DFT results

Compound; System; Method; Remark; Result
amorphous gallium zinc oxide with an atomic Ga:Zn ratio of 2:1; "O atom (neighbours Ga at 1.91 Å (which has 3 O), Ga at 1.92 Å (4 O), Ga at 1.92 Å (4 O), Zn at 2.36 Å (4 O); 3.17 Å from the defect) at an O vacancy (charge +1; the missing O was bonded to 2 Ga and 1 Zn; nearest metals Zn at 1.6 Å, Ga at 1.7 Å, Ga at 2.7 Å, Ga at 3.2 Å and Ga at 3.5 Å)"; HSE06 on r2SCAN geometries; "not checked against measurements; a learned potential made the glass; this form is never the stable one in HSE06"; "contact hyperfine parameter for O-17 -31.6 MHz; smallest-magnitude principal component of the oxygen-17 hyperfine interaction -20.1 MHz; intermediate-magnitude principal component of the oxygen-17 hyperfine interaction -20.2 MHz; principal ¹⁷O HFCC (largest in magnitude) -54.6 MHz"
gaseous TeH(NCO)⁻; doublet, anion of: hydrido(isocyanato)tellurium; ωB97X-D3(BJ); -; "E_ZPE 0.483 eV; harmonic frequency of the softest vibrational mode 54 cm⁻¹; highest harmonic frequency 2209 cm⁻¹"
the gas-phase reaction SiH3Br → SiH2Br + H; -; r2SCAN-D4//PBE0-D3(BJ); not checked against measurements; molar reaction enthalpy at 298 K 360.9 kJ mol⁻¹
dissociative attachment process e + AlF₃(C₂H₄) → F⁻ + AlF₂(C₂H₄) in the gas phase; -; CCSD(T)//ωB97X-D3(BJ); not checked against measurements; reaction threshold energy from thermochemistry at 0 K 3.02 eV